With r2SCAN, we obtain for Pd substituting for Al in corundum (Al2O3) (charge -3, atom: Al with 6 O at 1.85 to 1.97 Å, 3.3 Å from the defect) a QTAIM atomic charge of Al in the ground state of 2.52 e and a Δq_Bader(Al) relative to the pristine bulk of 0.01 e.